Computed values

ordered W0.5Mo0.5N (P3m1)
functional: PBEsol
a: 2.833 Å
cell parameter along the c axis: 11.40 Å